{"compound": "WSTe", "space_group": "P-3m1", "method": "DFT (PBE)", "remark": "doubtful: the gap is so narrow that the bands may be inverted", "mh* (harmonic average over directions) [m_e]": 0.652}
{"compound": "Zn2CdSeTe2", "space_group": "P3m1", "method": "PBE+D3", "remark": "doubtful: the gap is so narrow that the bands may be inverted", "mh* (harmonic average over directions) [m_e]": 0.153}
{"compound": "Pb2CdMgO4", "space_group": "I4mm", "method": "r2SCAN meta-GGA", "mh* (harmonic average over directions) [m_e]": 1.081}
{"compound": "B3P2N", "space_group": "Cmc21", "method": "GFN1-xTB (tight binding)", "mh* (harmonic average over directions) [m_e]": 0.551, "GH [GPa]": 182.0, "Hill Young's modulus EH [GPa]": 425.3, "highest Γ-point phonon frequency of the simulation cell [cm-1]": 901.4, "formation energy referenced to the P63mc phases of BN and BP [meV/atom]": 215.2, "Poisson's ratio (Hill)": 0.169}
{"compound": "Mg3Zn2O5", "space_group": "C2/m", "method": "DFT-LDA", "remark": "doubtful", "mh* (harmonic average over directions) [m_e]": 0.962}
{"compound": "Mo3S4SeTe", "space_group": "Cm", "method": "r2SCAN+D3(BJ)", "mh* (harmonic average over directions) [m_e]": 0.912}
{"compound": "Sr2ZnTeO6", "space_group": "Fm-3m", "method": "DFT (PBEsol)", "remark": "doubtful", "mh* (harmonic average over directions) [m_e]": 1.071}
{"compound": "Ga4CO4", "space_group": "Cmc21", "method": "DFT (PBEsol)", "remark": "doubtful", "mh* (harmonic average over directions) [m_e]": 0.773}
{"compound": "CrMgK2F6", "space_group": "I4/mmm", "method": "DFT-LDA", "remark": "doubtful", "mh* (harmonic average over directions) [m_e]": 9.291}
{"compound": "Na6O2BrCl", "space_group": "Fm-3m", "method": "DFT-LDA", "mh* (harmonic average over directions) [m_e]": 1.419}
{"compound": "HfPt3S3Se5", "space_group": "Pm", "method": "r2SCAN+D3(BJ)", "mh* (harmonic average over directions) [m_e]": 2.294}
{"compound": "beta-V2O5", "space_group": "P21/m", "system": "sheet, 2 layers", "method": "optB88-vdW", "remark": "doubtful", "mh* (harmonic average over directions) [m_e]": 3.531}
{"compound": "ordered Hf0.5Zr2.5N4", "space_group": "R-3m", "method": "revPBE", "mh* (harmonic average over directions) [m_e]": 0.638, "formation energy referenced to the Fd-3m phases of Hf3N4 and Zr3N4 [meV/atom]": -2.418}
{"compound": "BiSbSe2Te", "space_group": "R3m", "system": "2D sheet, 1 monolayer", "method": "r2SCAN+D3(BJ)", "mh* (harmonic average over directions) [m_e]": 0.485}
{"compound": "WIn3Al3O12", "space_group": "R3", "method": "DFT (PBE)", "mh* (harmonic average over directions) [m_e]": 5.834, "formation energy referenced to the R-3 phases of In6WO12 and Al6WO12 [meV/atom]": 46.96}
{"compound": "Hf3SSe5", "space_group": "Cm", "method": "DFT (PBE)", "mh* (harmonic average over directions) [m_e]": 0.261}
{"compound": "SnGe2SiO8", "space_group": "P-1", "method": "DFT (PBEsol)", "mh* (harmonic average over directions) [m_e]": 1.341, "formation energy referenced to the C2/m phases of Ge3SiO8 and Sn3SiO8 [meV/atom]": 27.75}
{"compound": "Nb2YLaO8", "space_group": "C2", "method": "DFT-LDA", "mh* (harmonic average over directions) [m_e]": 1.765}
{"compound": "lead sulfite (PbSO3)", "system": "2D sheet", "method": "DFT (PBEsol)", "remark": "doubtful", "mh* (harmonic average over directions) [m_e]": 4.526}
{"compound": "ordered GeTe0.75Se0.25", "space_group": "R3m", "method": "DFT (PBE)", "mh* (harmonic average over directions) [m_e]": 0.086, "formation energy referenced to the R3m phases of GeTe and GeSe [meV/atom]": 9.393}
{"compound": "rhombohedral chromium tribromide", "system": "2D sheet, 1 monolayer", "method": "DFT-LDA", "mh* (harmonic average over directions) [m_e]": 3.556, "largest local spin magnetic moment μ_spin [Bohr magnetons]": 2.772}
{"compound": "ordered SnSe1.25S0.75", "space_group": "Cm", "system": "2D sheet, N = 2 layers", "method": "PBE+D3(BJ)", "mh* (harmonic average over directions) [m_e]": 0.407}
{"compound": "Sn2SiGeO8", "space_group": "Immm", "method": "DFT (PBE)", "mh* (harmonic average over directions) [m_e]": 1.421, "GH [GPa]": 108.0, "Hill Young's modulus EH [GPa]": 275.3, "highest Γ-point phonon frequency of the simulation cell [cm-1]": 773.1, "formation energy referenced to the Cmmm phases of SnGeO4 and SnSiO4 [meV/atom]": 3.160}
{"compound": "orthorhombic SiP", "space_group": "Cmc21", "system": "sheet, 2 layers", "method": "rev-vdW-DF2", "mh* (harmonic average over directions) [m_e]": 1.869}